Computed values

1. Zn8MoTa3 [#156], neutral Zn vacancy defect (Vac_Zn) (site 4 of 4), 36 atoms per supercell: DFT (LDA) N(E) within ~0.4 eV of E_F 0.523 states/eV per atom
2. GeSi3C [R3m]: HSEsol N(E) within ~0.4 eV of E_F 0.059 states/eV per atom
3. Sr5Ge3 [I4/mcm], Sb substituting for Ge (9-fold site), 1 in 12: rev-vdW-DF2 N(E) within ~0.4 eV of E_F 0.444 states/eV per atom
4. GaNiRuV [#119]: rev-vdW-DF2 N(E) within ~0.4 eV of E_F 0.794 states/eV per atom
5. Sn2Al4Ca3 [#157], substitutional Mg impurity at the Sn site (Mg_Sn), substituted fraction x = 1/6: OFR2 N(E) within ~0.4 eV of E_F 0.370 states/eV per atom
6. Zr2Si2TeSe [#99]: optB88-vdW N(E) within ~0.4 eV of E_F 0.196 states/eV per atom
7. D019 Co3W, substitutional Zn impurity at the Co site (Zn_Co), substituted fraction x = 1/18: DFT-r2SCAN N(E) within ~0.4 eV of E_F 0.643 states/eV per atom, spin polarisation of the electronic states near the Fermi level 2.70 %, total spin moment m_s of the cell 7.053 Bohr magnetons, maximum local spin moment 0.803 Bohr magnetons
8. NiHf4Si [#124], neutral Hf vacancy defect (Vac_Hf), 24 atoms per supercell: r2SCAN+rVV10 N(E) within ~0.4 eV of E_F 0.874 states/eV per atom
9. MnAl12 [Im-3], Au substituting for Al, 8.33% Au: LAK N(E) within ~0.4 eV of E_F 0.400 states/eV per atom
10. La2CoSi [R3m], Y substituting for La (site 1 of 2), 1 in 14: vdW-DF2 N(E) within ~0.4 eV of E_F 1.172 states/eV per atom
11. SnAlGa6 [#123], neutral Ga-on-Sn antisite (Ga_Sn), 32 atoms per supercell: SCAN+rVV10 N(E) within ~0.4 eV of E_F 0.448 states/eV per atom
12. Rh4SiP [R-3m], Se substituting for P, 1 in 4: DFT-HSE06 N(E) within ~0.4 eV of E_F 0.337 states/eV per atom
13. Zr3HfP4 [#156], neutral P interstitial (P_i), 32 atoms per supercell: DFT-HSE06 N(E) within ~0.4 eV of E_F 0.348 states/eV per atom
14. In2Y6C [#225], substitutional N impurity at the C site (N_C), substituted fraction x = 1/4: DFT (LDA) N(E) within ~0.4 eV of E_F 0.704 states/eV per atom
15. RuMo2TaGe8 [#6], neutral Ge vacancy defect (Vac_Ge) (site 4 of 8), 24 atoms per supercell: DFT-HSE06 N(E) within ~0.4 eV of E_F 0.298 states/eV per atom
16. Pt4La3Ge2 [#12]: DFT (LDA) N(E) within ~0.4 eV of E_F 0.675 states/eV per atom